Computed values

When the etch step (*O)2SiF2 + HCl(g) + NH3(g) → (*O)SiClF2 + *OH + NH3(g) (HCl breaking the Si-O back bond, with NH3 as the proton's relay) on α-quartz SiO2(0001) with 9.7 geminal silanols per nm² (1.44 nm² cell) is calculated with HSE06-D3(BJ)//r2SCAN+rVV10 (remark: the saddle covers only a later part of the step), the computed band gap of the thin slab at the transition state, including surface states is 7.09 eV. We ran ωB97M-V/C-PCM//B3LYP-D4 on the aqueous reaction of water with the GaP model cluster GaCl<sub>2</sub>(H<sub>2</sub>O)-PH<sub>2</sub> that breaks the Ga–P bond (extra explicit H2O: 3, medium: pure water, reaction: hydrolysis) (remark: this method missed its lab check; in ωB97M-V/SMD it lies below a neighboring minimum, so is no barrier from that side; includes the metal's uptake of water; the metal may hold too few waters) and found that its Gibbs free energy of TS2 (Ga–P bond cleavage) relative to the separated reactants at 25 °C is 3.0 kJ mol⁻¹. When the reaction Ir(acac)3(g) + 24 H2O(g) → Ir(s) + 15 CO2(g) + 69/2 H2(g) (acac: acetylacetonate) is calculated with RPBE//rev-vdW-DF2 (remark: this method missed its lab check, putting depositions too far uphill), the electronic reaction energy ΔE<sub>r</sub> is 10.07 eV, the reaction free energy ΔG(T = 200 °C, p<sub>i</sub> = 1 bar for each gas) is -9.45 eV, the reaction free energy ΔG(T = 300 °C, p<sub>i</sub> = 1 bar for each gas) is -12.19 eV and the reaction free energy ΔG(T = 400 °C, p<sub>i</sub> = 1 bar for each gas) is -15.03 eV. We ran B3LYP-D4/C-PCM on the second transition state in the aqueous cleavage of the Si-Si bond of Si(SiH3)2(OH)-SiH3 (a cluster model of silicon) by F⁻ (3 further explicit waters, etchant at 1 mol/L, associative path; at this point: Si-Si breaks and H transfer) and found that its interatomic distance r(Si-Si) for the bond to the departing group is 3.697 Å and its imaginary frequency magnitude is 58 cm⁻¹. We ran r2SCAN with semicore states on an O atom (bonded to 1 In, 2 Ga and 1 Zn at 1.89 to 2.56 Å) in In-Ga-Zn oxide (amorphous, 3:2:1 metal atomic ratio) (quenched sample no. 1, free of defects) (remark: such values missed their lab check; a learned potential made the glass) and found that its ¹⁷O NMR quadrupolar coupling parameter C_Q is 4.54 MHz. We ran HSE06 on r2SCAN geometries on a Ga atom (bonded to 4 O; 2.82 Å from the defect) at an O vacancy (charge 0; the missing O was bonded to 1 In, 2 Ga and 1 Zn; nearest metals In at 1.6 Å, Zn at 2.0 Å, Ga at 2.3 Å, Ga at 2.5 Å and Ga at 2.8 Å) in InGaZnO<sub>4</sub> (amorphous) (remark: such values missed their lab check; a learned potential made the glass) and found that its ⁷¹Ga quadrupole coupling constant (C_Q) is 13.7 MHz. When HBr adsorbed on GaN(0001), with OH on three in four of the top Ga atoms and H2O on the rest (coverage 0.95 per nm², intact) is calculated with r2SCAN+rVV10 (remark: the slab has an unscreened polarization field; the surface is metastable, as it has a lower form; at best metastable, as a reacted form is lower in r2SCAN+rVV10), the E<sub>def</sub>,surf is 0.05 eV, the adsorbate deformation energy is 0.01 eV, the interaction energy of the deformed adsorbate and surface is -0.31 eV, the non-local dispersion part of the adsorption energy is -0.12 eV, the ΔE<sub>ZPE</sub> on adsorption is 0.04 eV and the top harmonic vibrational wavenumber of the adsorbate is 2407 cm⁻¹. When the gas-phase dissociative ionization e⁻ + RuCl(CO)3 → Ru(CO)3⁺ + Cl + 2 e⁻ is calculated with PBE0-D3(BJ)//ωB97X-D3(BJ) (remark: not checked against measurements), the thermochemical threshold at 0 K is 10.98 eV. We ran CCSD(T)//ωB97X-D3(BJ) on the gas-phase dissociative ionization e⁻ + GeMe2Br → GeMeBr⁺ + CH3 + 2 e⁻ (remark: not checked against measurements) and found that its thermochemical threshold at 0 K is 10.43 eV. When Y<sub>5</sub>Ge<sub>4</sub> [#64] (r2SCAN-relaxed structure, b < c < a) is calculated with r2SCAN + spin-orbit coupling, the ρλ along the a axis at constant λ is 327 ×10⁻¹⁶ Ω m², the b-axis ρ₀λ figure of merit in the constant-mean-free-path approximation is 25.7 ×10⁻¹⁶ Ω m², the c-axis ρ₀λ figure of merit in the constant-mean-free-path approximation is 24.1 ×10⁻¹⁶ Ω m² and the constant-mean-free-path ρλ (harmonic mean over the three principal axes) is 35.9 ×10⁻¹⁶ Ω m². We ran HSE06-D3(BJ)//r2SCAN+rVV10 on the reaction MoCl5 → MoCl4* + Cl* at a full inhibitor layer of bis(dimethylamino)dimethylsilane (bound by SiMe2(NMe2)2 + H* → SiC4H12N* + C2H7N; 2.0 per nm²) on non-crystalline TiO<sub>2</sub> with 4.1 surface OH groups per square nanometer (cell footprint 1.46 nm²) (remark: not checked against measurements; its electronic state is in doubt; one patch of a glass that a learned potential made; the adsorbed precursor is ionized, so this holds only at about one per cell) and found that its activation energy E<sub>a</sub> referenced to the adsorbed state is 0.21 eV. We ran ωB97M-V//ωB97X-D3(BJ) on gaseous OsCl3 (name: osmium trichloride) and found that its ΔE for cation relaxation from the neutral equilibrium structure is -0.56 eV and its energy change on structural relaxation of the anion after vertical electron attachment is -0.47 eV.